## vacuum-separated ZrO₂ (101) slab containing 5 cation planes and constructed from the tetragonal structure (space group P42/nmc), indexed in a 3.6 × 3.6 × 5.2 Å basis, double-sided replacement of oxygen with NH, 2 per side per 45 Å² cell
PBEsol on r2SCAN+rVV10 geometries results
remark: not checked against measurements
surface energy (mean of both faces, relative to the crystal and free NH3 and H2O at 0 K): 1.9 J m⁻²
energy with respect to the bulk monoclinic (P21/c) phase and isolated NH₃ and H₂O molecules at 0 K: 610.1 meV per cation
E(parent bulk) − E(monoclinic P21/c bulk): 78.7 meV per cation
surface functionalization energy per O replaced by NH (from the bare film, reactant NH₃, byproduct H₂O, negative if downhill): 0.967 eV